DFT results

DFT-r2SCAN gives Am1 O6 Rh1 Sr3 (R-3c, #167) a shortest Rh–O distance of 2.09 Å, a shortest Am–O distance of 2.35 Å and a shortest Sr–O distance of 2.56 Å. DFT-r2SCAN gives Mg1 Rh2 Ti1 (P4/mmm, #123) a resistivity × MFP, worst axis of 52.8 ×10⁻¹⁶ Ω m². DFT-r2SCAN predicts that Rh9 Sc1 Zr2 (P4/mmm, #123) (remark: metallic, and in good metals electrons carry most of the heat) has a K/G of 2.02, a speed of longitudinal sound waves of 5.88 km/s, a vt of 3.21 km/s, a mean acoustic wave velocity of 3.58 km/s, a TD of 432 K and a κL,min of 1.1 W m-1 K-1. DFT-r2SCAN gives Cu1 N1 Pd1 Sr2 (P4/mmm, #123) a shortest Cu–N distance of 1.85 Å, a shortest Sr–N distance of 2.65 Å and a shortest Sr–Pd distance of 3.23 Å. r2SCAN+U predicts that rubidium hexafluorotungstate(V) (P-1, #2) has a formation enthalpy of -3.0 eV/atom. Experimentally, RbWF6 (phase not stated) has a formation enthalpy of -2236 kJ/mol (single crystal). DFT-r2SCAN predicts that Au1 Hf1 Zn1 Zr1 (Amm2, #38) has a Bader volume averaged over Hf sites of 16.5 Å^3, a Bader volume averaged over Zr sites of 16.3 Å^3, a Bader volume averaged over Au sites of 25.4 Å^3 and a Bader volume averaged over Zn sites of 18.7 Å^3. DFT-HSE06 predicts that Ga1 In1 Se4 Zn1 (I-4, #82) has a calculated electronic band gap of 2.2 eV. DFT-r2SCAN predicts that Al2 Ba1 Ir1 (Cmcm, #63) has a plasma energy of 3.55 eV, a root-mean-square Fermi velocity of 5.49 ×10⁵ m/s, a ρ0λ product of 23.3 ×10⁻¹⁶ Ω m², a smallest principal plasma frequency of 1.96 eV, a largest principal plasma frequency of 4.13 eV and a ρλ product along the best axis of 17.5 ×10⁻¹⁶ Ω m². r2SCAN+rVV10 predicts that CdPSe2S (C2/m) has an occupied S 3p band center relative to the valence band maximum of -2.93 eV. DFT-r2SCAN gives Sc4 Se2 Te1 (Cmcm, #63) a resistivity × MFP, worst axis of 33.3 ×10⁻¹⁶ Ω m². r2SCAN+U predicts that Ga1 Mg1 Mn1 O4 (P4122, #91) has a 2p orbital population per O atom (occupied states) of 5.1 and an occupied O 2p band center relative to the valence band maximum of -3.50 eV. r2SCAN+rVV10 gives C1 Te2 V2 (R-3m, #166) a reflectivity at 450 nm of 48 %, a reflectivity at 550 nm of 39 %, a reflectivity at 633 nm of 52 % and a reflectivity at 650 nm of 52 %. DFT-r2SCAN gives La1 Nb1 Ru1 (P4/nmm, #129) an average volume per atom of 23 Å³ per atom. DFT-r2SCAN gives Nb4CoRu5 (C2/m) a principal component of the electric field gradient at the cobalt site of 4.14 ×10²¹ V/m², an EFG asymmetry parameter η at the Co site of 0.50, an absolute value of the nuclear quadrupole coupling constant of cobalt of 42.1 MHz and a highest NQR transition frequency for Co of 8.78 MHz. DFT-r2SCAN predicts that Ga2 Ir1 La1 Ni1 (I-4m2, #119) has an average volume per atom of 18 Å³ per atom. DFT-r2SCAN predicts that Ca1 In6 Pd3 (P21/m, #11) has a Bader volume averaged over Ca sites of 14.3 Å^3, a Bader volume averaged over Pd sites of 22.8 Å^3 and a Bader volume averaged over In sites of 22.6 Å^3.